orthorhombic HfSi(110)/hexagonal MoTe2(0001) by r2SCAN+rVV10 with HSE06 band edges (remark: this method failed a lab check: a barrier's change between two metals on one substrate) => φ_Bn 0.252 eV, φ_Bp 0.957 eV
rhombohedral CuInO2(01-12) covered by wurtz-stannite Cu2HgSiS4(110) by r2SCAN+rVV10 with HSE06 band edges => valence band offset ΔE_v (positive if lower in CuInO2) 0.308 eV, conduction band offset ΔE_c (positive if lower in CuInO2) 0.262 eV
R-3 MnTiO3(01-12) on Cmc21 Ge2ON2(100), fit 2 by r2SCAN+rVV10 => ideal work of separation 2.66 J/m^2, shortest film–substrate distance 1.78 Å, interfacial dipole -3.55 eV
tetragonal WSi2(001) on hexagonal GdInO3(10-10) by r2SCAN+rVV10 => shortest film–substrate distance 1.61 Å, interfacial dipole 1.44 eV
rhombohedral Ga2O3(0001) on orthorhombic RuP2(010) by r2SCAN+rVV10 => ideal work of separation 0.537 J/m^2, shortest film–substrate distance 1.64 Å, interfacial dipole -1.61 eV
P63/mmc Ti2AlN(0001) on R-3m TlBiTe2(0001) by r2SCAN+rVV10 (remark: this method failed a lab check: work of separation) => ideal work of separation 2.41 J/m^2
Pm-3n W(100) on Fm-3m SrTe(100) by r2SCAN+rVV10 (remark: this method failed a lab check: work of separation) => ideal work of separation 1.45 J/m^2
orthorhombic Zn2SnO4(100) [spinel (110)] covered by rhombohedral B6As(10-11) by r2SCAN+rVV10 with HSE06 band edges => valence band offset ΔE_v (positive if lower in Zn2SnO4) 1.17 eV, conduction band offset ΔE_c (positive if lower in Zn2SnO4) 1.75 eV
cubic ScAl3(110) on monoclinic TiS3(001) by r2SCAN+rVV10 (remark: this method failed a lab check: work of separation) => ideal work of separation 1.79 J/m^2
cubic Si(110) covered by perovskite PrScO3(100) by r2SCAN+rVV10 with HSE06 band edges (remark: 4f levels left out) => valence band offset ΔE_v (positive if lower in Si) -3.36 eV, conduction band offset ΔE_c (positive if lower in Si) 1.59 eV
cubic MgAl2O4(110) on orthorhombic BaTiO3(010), fit 2 by r2SCAN+rVV10 => ideal work of separation 2.70 J/m^2, shortest film–substrate distance 1.84 Å, interfacial dipole 0.499 eV
P63/mmc Ta2AlC(0001) on F-43m CdS(111)A by r2SCAN+rVV10 => shortest film–substrate distance 2.47 Å, interfacial dipole 0.913 eV